Calculated properties

We ran DD-PBE0 on RbCdYBr5Cl (space group P1) (+2% uniaxial strain along [001], other dimensions held) and found that its calculated energy band gap is 6.20 eV.
When ZnTe (F-43m) is measured, the band gap is 2.26 eV (bulk). When ZnTe (zinc telluride) (space group F-43m) is calculated with TM, the calculated energy band gap is 1.64 eV.
Measurements on unstrained Al2S3 (α, P61) find a band gap of 4.1 eV (300 K). When Al₂S₃ (aluminum sulfide) (space group C2/m) (biaxial ε_∥ = -2%, (001) plane) is calculated with rVV10, the calculated energy band gap is 2.07 eV.
When ordered Cd₀.₂₅Hg₀.₅Zn₀.₂₅Te₀.₅S₀.₅ (space group Amm2) is calculated with DFT-HSE06, the calculated energy band gap is 0.60 eV.
When scheelite-type barium tungstate (initial space group I41/a) is calculated with Hartree-Fock, the calculated energy band gap is 14.52 eV.
We ran DFT-r2SCAN on CrAs₂ (chromium diarsenide) (space group C2/m) (+1.5% uniaxial strain parallel to [001]) and found that its calculated energy band gap is 0.00 eV.
When Ga₃B₂As₄Sb (space group R3m) is calculated with DFT-HSE06, the calculated energy band gap is 0.00 eV.
We ran HSEsol+SOC on Ta4GaGe (space group I422) and found that its calculated energy band gap is 0.00 eV.